The (10-14) surface of SiC [P63mc] (4H polytype, 16.5 Å slab, relaxed in the 1×1 cell, cut between atomic planes 0.16 Å apart, with Si outermost on one side and C on the other, on the side cut with C outermost, for the C atom 0.18 Å below the outermost atom) was studied in DFT-r2SCAN (remark: may depend on the slab's thickness), where its outward displacement from the bulk site equals -0.01 Å, its lateral displacement from the bulk site equals 0.11 Å, its Bader charge equals -2.63 e, its shortest C-Si distance equals 1.767 Å and its atomic magnetic moment equals 0.00 μB.